DFT results

[PBE+D3(BJ)] rhombohedral MoS2, free-standing 2D crystal, 4 layers: calculated band gap = 0.89 eV
[PBEsol] (010) orthorhombic NiCu2 surface (Immm, #71), 3.6 Å film (remark: doubtful): density of states within about 0.2 eV of the Fermi level = 0.883 states/eV per atom
[PBE] tetragonal K2ClBr (P4/mmm, #123): lattice constant a = 4.636 Å, lattice constant c = 6.556 Å, density = 2.281 g/cm³, mean distance to the nearest neighbour = 3.278 Å, shortest distance between two atoms = 3.278 Å
[MACE-MPA-0 (machine-learned potential)] (100) orthorhombic TiMn2Sn surface (Ama2, #40), 4.4 Å film: surface energy = 1.22 J/m2
[PBE] monoclinic Ta2TiC3 (C2/m, #12), Ge incorporated on the C sublattice (next to 6 Ta), under -0.75% of biaxial strain in the (11-20) plane ({110} on the underlying cubic axes), 1 in 12: lattice constant a = 5.399 Å, lattice constant b = 3.247 Å, lattice constant c = 7.603 Å, mean distance from the doped site to its 6 nearest neighbours = 2.428 Å, change in volume per atom = 2.962 %
[PBE] Na6Mn2C2AsPO14 (Pm): hole mass (harmonic mean over directions) = 3.005 m_e, largest spin moment on one atom = 4.851 μB
[r²SCANh] orthorhombic HfZrTi2O8 (C222, #21): calculated band gap = 3.44 eV
[SCAN] orthorhombic IrPtO4 (Cmmm, #65): magnetic moment = 0.17 μB/atom